1. Sr$_{12}$Fe$_{8}$O$_{27}$ (strontium iron oxide) in No. 2: r2SCAN+U stiffness coefficient c$_{24}$ -0.1 GPa, stiffness coefficient c$_{25}$ 0.2 GPa, stiffness coefficient c$_{26}$ -0.1 GPa, stiffness coefficient c$_{34}$ 0.2 GPa, stiffness coefficient c$_{35}$ -0.1 GPa, stiffness coefficient c$_{36}$ 0.3 GPa
2. MnCoRuGe (manganese cobalt ruthenium germanide) in No. 216: DFT (r2SCAN) cell volume per atom 12.8 A^3/atom
3. Bi$_{3}$In$_{5}$O$_{12}$ (bismuth indium oxide) in No. 230: DFT (r2SCAN) pressure coefficient of the band gap dE_g/dP 10.2 meV/GPa, computed volume deformation potential of the band gap a$_{V}$ -1.35 eV, computed derivative of the smallest direct gap with respect to ln V -1.21 eV, modulus of hydrostatic compression 133 GPa
4. NdSe$_{2}$ (neodymium selenide) in No. 129: DFT (r2SCAN) R(450 nm) 20 %, R(550 nm) 21 %, R(633 nm) 44 %, R(650 nm) 48 %
5. Zn5Ga in Amm2: DFT (r2SCAN) ε$_{1}$ at 633 nm -22, imaginary part of the dielectric function at 633 nm 53
6. MgZnV$_{4}$O$_{10}$ (magnesium zinc vanadium oxide) in No. 38: r2SCAN+U hole effective mass along the b axis 2.2 m_e
7. Na$_{2}$SnGeO$_{5}$ in No. 129: DFT (r2SCAN) electron density-of-states effective mass 0.34 m_e, 300 K effective density of conduction-band states N$_{C}$ 4.9e+18 per cm³, energy separation to the next conduction band 1.60 eV, effective mass of holes 19 m_e, m$_{dh}$* 37 m_e, VB effective density of states at room temperature 5.7e+21 per cm³
8. Ca-Zn-Sn compound CaZn$_{2}$Sn$_{2}$ in No. 11: DFT (r2SCAN) minimum Zn–Sn interatomic distance 2.58 Å, minimum Ca–Zn interatomic distance 3.35 Å
9. Ba3La2YTe6 in C2/m: r2SCAN+rVV10 (remark: metallic, and in good metals electrons carry most of the heat) B/G ratio 1.86, longitudinal wave velocity 3.68 km/s, S-wave velocity V$_{S}$ 2.06 km/s, average sound speed v$_{avg}$ 2.29 km/s, θ$_{D}$ 206 K, κ$_{min}$ 0.39 W/mK
10. Ca$_{2}$Cr$_{2}$O$_{7}$ (calcium chromium oxide) in No. 12: r2SCAN+U electron density-of-states effective mass 5.4 m_e, 300 K effective density of conduction-band states N$_{C}$ 3.1e+20 per cm³, CB1–CB2 separation within the CBM spin channel 0.12 eV, effective mass of holes 13 m_e, m$_{dh}$* 11 m_e, VB effective density of states at room temperature 9.5e+20 per cm³
11. C10H12Cl2CuO6 in C2/c: r2SCAN+rVV10 magnitude of the Cl quadrupole coupling constant 72.5 MHz, max. NQR freq. (Cl) 36.3 MHz
12. Ta-V-Pt compound TaV$_{2}$Pt in No. 40: DFT (r2SCAN) electric field gradient (EFG) V$_{zz}$ at tantalum nuclei 14.7 ×10²¹ V/m², EFG asymmetry (Ta) 0.44, magnitude of the Ta quadrupole coupling constant 1130 MHz, max. NQR freq. (Ta) 237 MHz